Calculated properties

* monolayer BiOI on Tl(0001): r2SCAN+rVV10 with HSE06 band edges (remark: this method failed a lab check: a barrier's change between two contacts, against spectra) hole Schottky barrier 2.619 eV
* substitutional Pt on the Ni site at the NiSi(212)/Si(001) interface, sheet concentration of 1.69×10¹⁴ atoms/cm²: r2SCAN meta-GGA (remark: the contact is strongly strained; an idealized interface; this method failed its lab check) interfacial segregation energy relative to bulk NiSi -0.23 eV
* ZrRu2 on Si(110): r2SCAN with HSE06 band edges (remark: this method failed its lab check) electron Schottky barrier 0.37 eV, hole Schottky barrier 0.75 eV
* Im-3m W(111) on P-3m1 La2O3(0001): r2SCAN+rVV10 with HSE06 band edges (remark: this method failed a lab check: a barrier's change between two metals on one substrate) electron Schottky barrier 1.73 eV, hole Schottky barrier 3.54 eV
* orthorhombic PdGe(011)/cubic LiZn(100): r2SCAN+rVV10 work of interfacial separation 1.97 J m-2, shortest interatomic distance across the interface 2.45 Å, contact potential difference 1.30 eV
* 4H-SiC–Zr0.8Sn0.2O2 interface: dielectric-dependent PBE0 (remark: a learned potential made the glass) calculated band gap of the dielectric 4.882 eV
* crystalline HfNbN2 on amorphous ZrO2 with 7 O/nm² between them: r2SCAN meta-GGA (remark: a learned potential made the glass) vacuum work function of the separated metal slab 5.812 eV
* CsCl-type YbPd(110)/cubic PbS(110): r2SCAN+rVV10 shortest interatomic distance across the interface 2.54 Å, interfacial dipole -0.60 eV
* Sr0.5Pb0.5Zr0.75Ti0.25O3/K0.5Ag0.5TaO3 on KTaO3(001): a dielectric-dependent hybrid+SOC valence band step from K0.5Ag0.5TaO3 to Sr0.5Pb0.5Zr0.75Ti0.25O3 0.796 eV, calculated band gap of Sr0.5Pb0.5Zr0.75Ti0.25O3 3.562 eV, calculated band gap of K0.5Ag0.5TaO3 3.576 eV
* crystalline Mo3HfC4 gate on Al2O3, with 4.5 interfacial O atoms per nm²: r2SCAN with HSE06 band edges (remark: a learned potential made the glass; doubtful) hole Schottky barrier 4.012 eV
* mullite-type Bi2Al4O9(100) grown on tetragonal BAsO4(100): r2SCAN+rVV10 with HSE06 band edges valence band step from BAsO4 to Bi2Al4O9 5.43 eV, conduction band step from BAsO4 to Bi2Al4O9 2.54 eV
* orthorhombic perovskite-type YAlO3(100) covered by Au(001): r2SCAN+rVV10 (remark: this method failed a lab check: a work of adhesion's change between two substrates) work of separation (WoS) 1.01 J m-2, adhesion work (no more than twice the surface energy of the metal) 1.01 J m-2, wetting angle 106 deg